## rammelsbergite (nickel diarsenide) [Pnnm]
PBEsol results
electronic density of states near the Fermi level (within about 0.2 eV): 0.407 states/eV per atom

## fluorite hafnium dihydride [Fm-3m]
LDA results
electronic density of states near the Fermi level (within about 0.2 eV): 0.419 states/eV per atom
Fermi velocity averaged over the Fermi surface: 2.799 10⁵ m/s

## NiSi2 [Fm-3m], -1.2% biaxial strain in the (001) plane
PBEsol results
electronic density of states near the Fermi level (within about 0.2 eV): 0.302 states/eV per atom
Fermi velocity averaged over the Fermi surface: 6.702 10⁵ m/s

## Ge2HfSi2Zr [C2]
LDA results
electronic density of states near the Fermi level (within about 0.2 eV): 0.315 states/eV per atom